Compound & Symmetry & Case & Functional & Small-strain shear modulus [GPa] \\
\hline
ZnSe & No. 216 & under (111)[1$\bar{1}$0] shear, all other stress components relaxed & DFT-r2SCAN & 23 \\
Be & No. 194 & under (0001)[1$\bar{1}$00] shear, all other stress components relaxed & DFT-r2SCAN & 175 \\
BN & No. 186 & WZ, (10$\bar{1}$0)[$\bar{1}$2$\bar{1}$0] shear loading, other σ$_{ij}$ = 0 & DFT-r2SCAN & 420 \\